Computed values

| Formula | Space group | System | experimental value | Method | Remark | Result |
|---|---|---|---|---|---|---|
| Ni12ZnSb3 | P4/mmm | Ag substituting for Ni (site 3 of 5), 8.33% Ag | - | r2SCAN+rVV10 | - | density of states within about 0.4 eV of the Fermi energy 0.734 states/eV per atom |
| (100) tetragonal intermetallic SrAu2Al2 surface | No. 139 | 6.5 Å thick | - | MACE-MPA-0 (machine-learned potential) | - | surface energy γ 0.9 J/m2 |
| tetragonal vanadium tungsten silicide (VW4Si3) | No. 140 | (101) face, 10.7 Å thick | - | MACE-MPA-0 (machine-learned potential) | - | surface energy γ 2.3 J/m2 |
| trigonal lanthanum lead iodide (La2PbI2) | No. 164 | atomically thin sheet, 1 layer thick | - | r2SCAN+rVV10 | - | electron affinity (EA) 4.0 eV |
| scheelite-type WCaO4 | - | substitutional Sn impurity at the Ca site (Sn_Ca), 1/8 substitution | - | r2SCAN meta-GGA | - | energy of substitution 5.7 eV |
| (010) monoclinic Sb2Se3 surface | No. 11 | 8.0 Å thick | bulk Sb2Se3 (Pnma): band gap = 1.15 eV | HISS | - | calculated E_gap 2.1 eV |
| monoclinic intermetallic CuRu2PtZn | No. 15 | - | - | r2SCAN+SOC | doubtful: it includes the strain energy of another functional's geometry | ΔHf 0.1 eV/atom |
| orthorhombic Sc4Sb3Se | No. 65 | neutral H interstitial defect (H_i), 32-site supercell, all Δμ = 0 relative to the elemental phases | - | HSE06 hybrid DFT | doubtful: it includes the strain energy of another functional's geometry | ΔEf 0.5 eV |
| VCu5Al2 | Pmmm | neutral V vacancy, 32-atom cell, from the pure elements | - | DFT (PBEsol) | doubtful | ΔEf 0.6 eV |
| K2NaZnF6 | I4/m | Rb substituting for K, 1 in 6 | - | DFT (PBEsol) | - | unit-cell parameter a 5.874 Å; lattice parameter c 8.331 Å; ⟨d⟩ from the doped site to its 12 NNs 2.966 Å; relative change in mean atomic volume 0.883 % |
| (010) monoclinic intermetallic La2PdNiCu surface | No. 11 | 4.1 Å thick | - | r2SCAN meta-GGA | - | mean distance to the closest neighbouring atom 2.506 Å; geometric slab thickness excluding atomic radii 2.518 Å; shortest interatomic distance 2.274 Å |
| triclinic CuGeF6 | No. 2 | - | - | r2SCAN+D3(BJ)-ATM | - | calculated maximum gap around the Fermi energy 2.548 eV; calculated HOMO-LUMO gap 1.125 eV |
| Cd2Zn5S7 | R3m | neutral H interstitial, 42-atom cell, from the pure elements | - | DFT (PBEsol) | - | ΔEf 2.1 eV |
| rutile HfO2 | No. 136 | - | HfO2 (phase not stated): band gap = 5.65 eV (indirect) | HSE06@PBE | - | calculated E_gap 5.8 eV |
| cubic intermetallic Ti6Rh7Al16 | No. 225 | substitutional Ge impurity at the Al site (Ge_Al) (9-fold site), 1/16 substitution | - | HSE12 | - | density of states within about 0.4 eV of the Fermi energy 0.294 states/eV per atom |
| orthorhombic ordered Hf1.5Ti0.5Pt3 | No. 38 | - | - | DFT-LDA | - | density of states within about 0.4 eV of the Fermi energy 0.541 states/eV per atom |